DFT results

Compound & Symmetry & Case & Method & Remark & Result \\
\hline
the reaction SiClI3* → SiI3* + Cl* on Ni/Si-terminated NiSi(010) (axes b < a < c) & - & - & harmonic transition-state theory on rev-vdW-DF2 & this method missed its lab check on barriers; an adsorbate has partly split; it probably has a faster way to split; only an estimate, as no saddle converged; a reactant or product has no intact minimum & log₁₀(k_−1/s⁻¹), reverse step, per site with θ = 1 for each reacting adsorbate, T = 300 °C 3.1 \\
amorphous In-Zn-O with In:Zn = 1:3 & - & Zn atom (bonded to 4 O; 3.66 Å from the defect) at interstitial H (charge -1; as H on metal; nearest metals Zn at 1.6 Å, Zn at 1.7 Å, Zn at 2.8 Å, Zn at 3.1 Å and Zn at 3.2 Å) & HSE06 on r²SCAN geometries & such values missed their lab check; a learned potential made the glass; usually not the lowest form at this charge; includes a lasting rearrangement of the glass & ⁶⁷Zn C_Q 19.6 MHz \\
W & Pm-3n & I migration by the interstitial mechanism, at the highest saddle for diffusion in three dimensions, I next to 10 W, host W displaced off the lattice sites & DFT-r2SCAN & - & shortest iodine-tungsten distance 2.31 angstrom; off-center displacement of I from the vacancy at the nearest ideal W site 1.19 angstrom; I jump distance 1.62 angstrom \\
rupture of the Si-N bond of Si(NHSiH3)2(OH)-NHSiH3 (cluster model of silicon nitride) in aqueous solution by H2O2 with its O-O bond kept & - & 3 additional explicit H₂O, etchant at 1 mol L⁻¹, associative reaction path & LC-ωPBE-D3(BJ)/SMD//B3LYP-D4 & this method missed its lab check; the change with temperature is unreliable; ωB97M-V's Si-N barriers are far below those from measured etch rates & log10 of the Eyring rate constant per bond (s⁻¹) at 80 °C and 1 M etchant -3.2 \\
otherwise adsorbate-free β2(2×4) InAs(001) & - & reaction PH3(g) + CH3* → PH2* + CH4(g) (exchange with a surface group; the molecule's H atom bonds to the surface group's C atom, and the rest of the molecule stays on the surface) at a surface In atom at the trench's edge, As-H at a neighbouring site, 2.96 nm² periodic surface cell & HSE06-D3(BJ)//r²SCAN+rVV10 & not checked against measurements & ΔE_ads before reaction (negative if bound) -0.85 eV; reaction energy with both reactants and products at infinite separation -0.57 eV; energy change from the separated reactants to the separated products, at the energetically preferred site found -1.00 eV; reaction energy from separated reactants to adsorbed products, before desorption -0.87 eV; ΔE_des of the gaseous product 0.31 eV \\
GeO2 in the amorphous state & - & one NH3 molecule, at one cell's bottleneck, in a ring of 7 Ge and 7 O atoms, centred 1.79 Å from the nearest atom of the undisturbed glass, closest contact H to O 1.69 Å & PBE0-D3(BJ) on r²SCAN+rVV10 geometries & not checked against measurements; a learned potential made the glass; a lower path may be missing & activation energy of permeability (peak of the lowest-barrier path across the glass, gas-phase reference) 0.30 eV; bottleneck energy of the easiest diffusion path through the glass, relative to the most stable site 1.40 eV \\
4H-SiC & - & As_Si–Cl_C center, 4H polytype, charge +1, spin 1/2, on the hexagonal site of C and the hexagonal site of Si, about Cs symmetry, nucleus: C with 4 Si at 1.83 to 1.90 Å, 1.83 Å from the atom with the most spin & r²SCAN on HSE06 geometries & - & net spin within the atom's Voronoi cell 0.026 electrons \\
amorphous Al2O3 on an amorphous InGaZnO4 substrate & - & Zn atom (bonded to 3 O at 1.92 to 2.22 Å and 1 Ga at 2.45 Å; 1.6 Å from the defect's centre; 0.7 Å into the amorphous InGaZnO4 from the interface) at an O vacancy (charge 0; 0.2 Å into the amorphous InGaZnO4 from the interface) in a stack & DFT-HSE06 & one small model of the interface & ground-state intrinsic atomic orbital (IAO) charge on the zinc atom 1.37 e \\
HfZrO4 & P2_1, No. 4 & Ce_Hf, ordered alloy, elemental reference states for all atomic chemical potentials & r²SCAN with HSE06 band edges & not checked against measurements & formation energy for EF in the middle of the band gap 0.89 eV; equilibrium charge state for a mid-gap Fermi level 0.00 e \\
zircon-type HfSiO4 & - & P_Si–V_O center, charge -3, atom: Hf with 7 O at 2.15 to 2.44 Å and 1 P at 2.42 Å, 2.4 Å from the defect & r²SCAN ΔSCF & such values missed their lab check, which had only other elements; the frozen core may make Hf's shifts 10 to 20% too large & Hf 4f binding energy shift with respect to the pristine bulk -2.32 eV; initial-state term of ΔEB(Hf 4f) (defective minus perfect crystal) -1.62 eV; final-state contribution to the Hf 4f core-level shift relative to the perfect crystal -0.70 eV \\
B on W's site in amorphous W39Si23N38 & - & mean over sites & RPBE on r²SCAN geometries & not checked against measurements; a learned potential made the glass; sites were chosen for an easy hop of the host's atom & migration energy for exchange with a neighbouring W vacancy 1.14 eV \\
α-cristobalite SiO2(101) with 4.9 single silanols per nm² & - & reaction In-O-H* + Sn(NMe2)4 → In-O-Sn(NMe2)3* + HNMe2 (next cycle's ligand exchange; following O-H* + InMe3 → O-InMe2* + CH4 and then O-InMe2* + H2O → O-InMe(OH)* + CH4 and then O-InMe(OH)* + H2O → O-In(OH)2* + CH4; the grafted In is bonded to one O and one OH of the surface), 1.63 nm² cell & RPBE//r²SCAN+rVV10 & r2SCAN+rVV10 missed its lab check on barriers; a barrierless path may exist; a higher saddle may lie on the way; a lower path may exist; the starting surface has a lower form & energy barrier relative to the adsorbed reactants 0.41 eV; ΔE‡ relative to separated reactants 0.03 eV; activation barrier for the reverse reaction, starting from the adsorbed products 0.44 eV; effective barrier with desorption included (largest climb from any state to a later one along the reaction path) 0.41 eV \\
clean Ge(100)-p(2×2) with buckled dimers & - & N atom (in C8H24N4Ta; bonded to 2 C and Ta; N-C 1.45 to 1.46 Å, N-Ta 2.04 Å) of the adsorbed product of the step Ta(NMe2)5 → Ta(NMe2)4* + NMe2*, surface coverage 0.78 nm⁻² & HSE06 ΔSCF on r²SCAN+rVV10 geometries & not checked against measurements; the product may have lower forms & core-level N 1s binding-energy shift relative to N bonded to 2 C and Ta in gaseous Ta(NMe2)5, a mean over 5 such atoms 0.31 eV \\
amorphous In-Ga-Zn oxide (In:Ga:Zn = 1:1:4) & - & O atom (neighbours Ga at 1.86 Å (which has 4 O), Zn at 1.93 Å (4 O), In at 2.13 Å (3 O); 2.64 Å from the defect) at an O vacancy (charge 0; the missing O was bonded to 1 In and 2 Zn; nearest metals Zn at 1.6 Å, Zn at 1.7 Å, In at 1.8 Å, Zn at 2.8 Å and In at 3.0 Å) & DFT-r2SCAN & such values missed their lab check; a learned potential made the glass & ¹⁷O quadrupole coupling C_Q (eQV_zz/h) 4.25 MHz; electric-field-gradient (EFG) asymmetry η 0.72 \\
Ir & Fm-3m & solute Ru on the (111) surface, unreconstructed, with the B step (close-packed, with a triangular microfacet), on the vicinal (332) surface with terraces 12.5 Å wide, one Ru per 8.1 Å of step, relative to Ru in place of a top-layer Ir atom in the terrace's middle & DFT-PBEsol & not checked against measurements & site energy of the solute embedded in the step edge in place of one iridium atom -0.05 eV; substitutional site energy at a surface-layer Ir position at the step bottom -0.13 eV; site energy as a step-attached adatom (extra Ir atom referenced to the bulk) 0.80 eV; site energy as a terrace adatom (extra Ir atom referenced to the bulk) 1.81 eV \\
aqueous conversion of [Ti(C2H3O2)2(OH)3]⁻ (distorted octahedral, singlet, ligand bound by 3 carboxyl O) to [TiO(C2H3O2)2(OH)]⁻ (octahedral, singlet, ligand bound by 4 carboxyl O) & - & balanced by liquid water; ligand, in any protonation state: acetate & LC-ωPBE-D3(BJ)/SMD//B3LYP-D4 with no outer waters & not checked against measurements & standard Gibbs free energy change at 25 °C -10.6 kJ/mol \\